MgZn2S2Te [P3m1] by DFT (PBEsol) -> effective mass of electrons 0.15 m₀
orthorhombic Sn2OFBr [Cmme] by DFT (PBEsol) -> effective mass of electrons 0.30 m₀
trigonal CsLiCdO2 [P3m1] by r2SCAN meta-GGA -> effective mass of electrons 0.32 m₀
tetragonal K2InH5 [P4/mmm] by HISS -> effective mass of electrons 0.41 m₀